Crystal & Space group & Case & Functional & Remark & Result \\
\hline
Zr2InAl & I4/mmm & Fe substituting for Al, 1 in 8 & PBEsol & doubtful & total magnetization of the cell 1.489 μB \\
Cd$_5$B$_3$O$_9$Cl & Cm & neutral vacancy on the B sublattice (VB) (site 2 of 2), 36 atoms/cell & PBEsol & - & total magnetization of the cell 1 μB; largest atomic spin magnetic moment 0.364 μB \\
LiLuC$_2$O$_6$ & R$\bar{3}$ & Hg at the Li position (HgLi), site fraction 1/4 & LDA & - & total magnetization of the cell 0.999 μB; largest atomic spin magnetic moment 0.414 μB \\
Ba$_2$Ag$_2$SeTeF$_2$ & P4mm & Sb at the Te position (SbTe), site fraction 1/4 & HLE16 & doubtful & total magnetization of the cell 0.991 μB \\
ε-indium monoselenide & P$\bar{6}$m2 & Rh at the In position (RhIn) (site 2 of 2), site fraction 1/16 & LDA & doubtful & total magnetization of the cell 0.195 μB; largest atomic spin magnetic moment 0.105 μB \\
matlockite-type BaFBr & P4/nmm & Se substituting for Br, 1 in 8 & r2SCAN & - & total magnetization of the cell 0.999 μB; largest atomic spin magnetic moment 0.504 μB \\
CaLa2HfO6 & P21/c & Na substituting for Ca, 1 in 4 & r2SCAN+D3(BJ)-ATM & - & total magnetization of the cell 1 μB; largest atomic spin magnetic moment 0.078 μB \\
Al5Sb3Te3 & Pm & P substituting for Te (2-fold site), 1 in 9 & vdW-DF2 & - & total magnetization of the cell 1 μB; largest atomic spin magnetic moment 0.676 μB \\
La$_2$PbTiO$_6$ & R3 & Bi at the Pb position (BiPb), site fraction 1/4 & r2SCAN+rVV10 & - & total magnetization of the cell 1 μB; largest atomic spin magnetic moment 0.160 μB \\
Ba$_3$Mn$_2$WO$_9$ & P$\bar{3}$m1 & neutral interstitial Li (Li$_{\mathrm{i}}$), 30 atoms/cell & r2SCAN+rVV10 & - & total magnetization of the cell 17 μB; largest atomic spin magnetic moment 3.742 μB \\
CuAsF$_5$ & C2/c & - & HSE06+D3(BJ) & - & total magnetization of the cell 4 μB; largest atomic spin magnetic moment 0.840 μB \\
BeZnS$_2$ & Pna2$_1$ & Sb at the Zn position (SbZn), site fraction 1/8 & vdW-DF-cx+U & - & total magnetization of the cell 0.997 μB; largest atomic spin magnetic moment 0.283 μB \\